Calculated properties

AsBa2Cl (space group P4/mmm) by vdW-DF2 -> volume per atom 38.3 Å3/atom